Calculated properties

Q: What does rev-vdW-DF2 give for the reaction HCN* → CH* + N* on Al/Co-terminated CoAl(110) precovered with 14.3 Al per nm² (0.91 nm² cell) (remark: this method missed its lab check on clean surfaces' barriers)?
A: The forward activation barrier from the adsorbed reactant is 0.89 eV, the transition-state energy relative to the gas-phase reactant is -0.81 eV and the ΔΔE_TS (covered − clean, each vs. gas phase) is -0.13 eV.